{"formula": "amorphous La0.39Si0.36Al0.25O1.68", "xc": "r2SCAN+rVV10", "remark": "a learned potential made the glass", "harmonic lattice specific heat CV at 100 K [J/g·K]": 0.201, "harmonic lattice specific heat CV at 150 K [J/g·K]": 0.294, "harmonic lattice specific heat CV at 200 K [J/g·K]": 0.368, "harmonic lattice specific heat CV at 250 K [J/g·K]": 0.426, "harmonic lattice specific heat CV at 300 K [J/g·K]": 0.472, "harmonic lattice specific heat CV at 400 K [J/g·K]": 0.538}
{"formula": "amorphous zinc indium gallium oxide (In/(Zn+In+Ga) = 0.35, Ga/(Zn+In+Ga) = 0.16)", "xc": "r2SCAN+rVV10", "remark": "a learned potential made the glass", "harmonic lattice specific heat CV at 100 K [J/g·K]": 0.200, "harmonic lattice specific heat CV at 150 K [J/g·K]": 0.286, "harmonic lattice specific heat CV at 200 K [J/g·K]": 0.351, "harmonic lattice specific heat CV at 250 K [J/g·K]": 0.398, "harmonic lattice specific heat CV at 300 K [J/g·K]": 0.432, "harmonic lattice specific heat CV at 400 K [J/g·K]": 0.473}
{"formula": "amorphous Mo0.68Ta0.26Si0.06", "xc": "DFT-r2SCAN", "remark": "a learned potential made the glass; some cells are partly ordered", "harmonic lattice specific heat CV at 100 K [J/g·K]": 0.140, "harmonic lattice specific heat CV at 150 K [J/g·K]": 0.175, "harmonic lattice specific heat CV at 200 K [J/g·K]": 0.192, "harmonic lattice specific heat CV at 250 K [J/g·K]": 0.201, "harmonic lattice specific heat CV at 300 K [J/g·K]": 0.206, "harmonic lattice specific heat CV at 400 K [J/g·K]": 0.211}
{"formula": "amorphous Ge0.35Se0.35As0.3", "xc": "r2SCAN+rVV10", "remark": "a learned potential made the glass", "harmonic lattice specific heat CV at 100 K [J/g·K]": 0.221, "harmonic lattice specific heat CV at 150 K [J/g·K]": 0.269, "harmonic lattice specific heat CV at 200 K [J/g·K]": 0.292, "harmonic lattice specific heat CV at 250 K [J/g·K]": 0.305, "harmonic lattice specific heat CV at 300 K [J/g·K]": 0.312, "harmonic lattice specific heat CV at 400 K [J/g·K]": 0.320}
{"formula": "amorphous Ge41As25Se34", "xc": "r2SCAN+rVV10", "remark": "a learned potential made the glass", "harmonic lattice specific heat CV at 500 K [J/g·K]": 0.324, "harmonic lattice specific heat CV at 600 K [J/g·K]": 0.326}
{"formula": "amorphous Ni69La25P6", "xc": "DFT-r2SCAN", "remark": "a learned potential made the glass", "harmonic lattice specific heat CV at 100 K [J/g·K]": 0.221, "harmonic lattice specific heat CV at 150 K [J/g·K]": 0.266, "harmonic lattice specific heat CV at 200 K [J/g·K]": 0.288, "harmonic lattice specific heat CV at 250 K [J/g·K]": 0.300, "harmonic lattice specific heat CV at 300 K [J/g·K]": 0.306, "harmonic lattice specific heat CV at 400 K [J/g·K]": 0.314}
{"formula": "amorphous Al0.7P0.3O1.8", "xc": "r2SCAN+rVV10", "remark": "a learned potential made the glass", "harmonic lattice specific heat CV at 100 K [J/g·K]": 0.240, "harmonic lattice specific heat CV at 150 K [J/g·K]": 0.402, "harmonic lattice specific heat CV at 200 K [J/g·K]": 0.543, "harmonic lattice specific heat CV at 250 K [J/g·K]": 0.660, "harmonic lattice specific heat CV at 300 K [J/g·K]": 0.755, "harmonic lattice specific heat CV at 400 K [J/g·K]": 0.894}
{"formula": "amorphous Te0.63S0.23As0.07Ge0.07", "xc": "r2SCAN+rVV10", "remark": "a learned potential made the glass; the alloy has partly unmixed", "harmonic lattice specific heat CV at 500 K [J/g·K]": 0.249, "harmonic lattice specific heat CV at 600 K [J/g·K]": 0.251}
{"formula": "amorphous Ni54Ti27Hf19", "xc": "DFT-r2SCAN", "remark": "a learned potential made the glass", "harmonic lattice specific heat CV at 100 K [J/g·K]": 0.198, "harmonic lattice specific heat CV at 150 K [J/g·K]": 0.252, "harmonic lattice specific heat CV at 200 K [J/g·K]": 0.277, "harmonic lattice specific heat CV at 250 K [J/g·K]": 0.290, "harmonic lattice specific heat CV at 300 K [J/g·K]": 0.298, "harmonic lattice specific heat CV at 400 K [J/g·K]": 0.306}
{"formula": "amorphous C48B26N26 at 2.574 g/cm³", "xc": "r2SCAN+rVV10", "remark": "a learned potential made the glass", "harmonic lattice specific heat CV at 100 K [J/g·K]": 0.137, "harmonic lattice specific heat CV at 150 K [J/g·K]": 0.292, "harmonic lattice specific heat CV at 200 K [J/g·K]": 0.465, "harmonic lattice specific heat CV at 250 K [J/g·K]": 0.637, "harmonic lattice specific heat CV at 300 K [J/g·K]": 0.800, "harmonic lattice specific heat CV at 400 K [J/g·K]": 1.08}
{"formula": "amorphous Si0.36Al0.35Y0.29O1.68", "xc": "r2SCAN+rVV10", "remark": "a learned potential made the glass", "harmonic lattice specific heat CV at 100 K [J/g·K]": 0.224, "harmonic lattice specific heat CV at 150 K [J/g·K]": 0.353, "harmonic lattice specific heat CV at 200 K [J/g·K]": 0.460, "harmonic lattice specific heat CV at 250 K [J/g·K]": 0.545, "harmonic lattice specific heat CV at 300 K [J/g·K]": 0.613, "harmonic lattice specific heat CV at 400 K [J/g·K]": 0.710}
{"formula": "amorphous Se0.7Ga0.23Te0.07", "xc": "r2SCAN+rVV10", "remark": "a learned potential made the glass", "harmonic lattice specific heat CV at 500 K [J/g·K]": 0.305, "harmonic lattice specific heat CV at 600 K [J/g·K]": 0.307}